Computed values

Task: estimate the r²SCAN+U shifted to the HSE06 gap result for Sr6MgW4O18 [P1, #1].
Answer: calculated absorption edge offset above Eg 0.07 eV, direct absorption edge (α = 10 μm⁻¹) 4.55 eV, 589 nm absorption coefficient due to k-conserving transitions 0.18 per μm and photovoltaic efficiency limit of a 0.5 μm film from direct optical transitions 13.8 %

Q: What does r²SCAN+rVV10 give for C12H12N4O4Zn [P-1]?
A: The nearest-neighbour bond length d(C–H) is 1.08 angstrom, the nearest-neighbour bond length d(O–N) is 1.23 angstrom, the nearest-neighbour bond length d(C–N) is 1.34 angstrom, the minimum C–C interatomic distance is 1.38 angstrom and the nearest-neighbour bond length d(Zn–N) is 2.03 angstrom.

Task: estimate the DFT-r2SCAN result for Sr5CaMg6 [Immm, #71].
Answer: ε2^inter(0.5 eV) 47, ε2^inter(0.75 eV) 17, ε2^inter(1 eV) 12, ε2^inter(1.25 eV) 8.5, ε2^inter(1.5 eV) 8.3 and ε2^inter(2 eV) 12

Task: estimate the r²SCAN with spin–orbit coupling result for vacancy-ordered double perovskite Cs2SnBr6 [Fm-3m, #225].
Answer: split-off energy Δso 0.31 eV, spin splitting of the valence band 0.00 meV, valence-band spin-splitting coefficient α 0.00 eV Å, spin-splitting energy ΔE (CB) 0.00 meV and spin-splitting strength α in the conduction band 0.00 eV Å

Q: What does DFT-r2SCAN give for Ba2Sr2In2N [I41/amd, #141]?
A: The plasma energy is 1.85 eV, the root-mean-square Fermi velocity is 2.54 ×10⁵ m/s, the product of resistivity and mean free path is 42.2 ×10⁻¹⁶ Ω m², the minimum plasma energy ħω_p is 0.66 eV, the plasma frequency along the direction where it is highest is 2.22 eV and the product of resistivity and electron mean free path along the most favourable axis is 29.9 ×10⁻¹⁶ Ω m².

Q: What does DFT-r2SCAN give for HfAu4 [I4/m]?
A: The V/N is 17.8 A^3/atom.

Task: estimate the DFT-r2SCAN result for PbCdF6 [P-31c, #163].
Answer: hole effective mass in the ab plane 3.8 m_0 and m*h,∥c 2.3 m_0

Task: estimate the DFT-r2SCAN result for Sc2AgAu [P4/mmm, #123].
Answer: ε2^inter(0.5 eV) 67, ε2^inter(0.75 eV) 21, ε2^inter(1 eV) 8.8, ε2^inter(1.25 eV) 6.1, ε2^inter(1.5 eV) 6.9 and ε2^inter(2 eV) 5.2

Task: estimate the DFT-r2SCAN result for ScRh6Ge4 [P-6m2, #187].
Answer: V/N 15.1 A^3/atom

Q: What does DFT-r2SCAN give for CsTlGe2F6 [C2/c]?
A: The ⟨V_Bader⟩(Cs) is 36.0 Å3, the ⟨V_Bader⟩(Tl) is 30.9 Å3, the ⟨V_Bader⟩(Ge) is 19.7 Å3 and the ⟨V_Bader⟩(F) is 16.9 Å3.

Q: What does DFT-r2SCAN give for BaCu9Ge4 [I4/mcm, #140]?
A: The reflectivity (450 nm) is 53 %, the reflectivity (550 nm) is 65 %, the reflectivity (633 nm) is 64 % and the reflectivity (650 nm) is 63 %.

Task: estimate the DFT-r2SCAN result for La2Ir3Sb4 [Pnma].
Answer: ⟨V_Bader⟩(La) 21.9 Å3, ⟨V_Bader⟩(Ir) 23.8 Å3 and ⟨V_Bader⟩(Sb) 23.5 Å3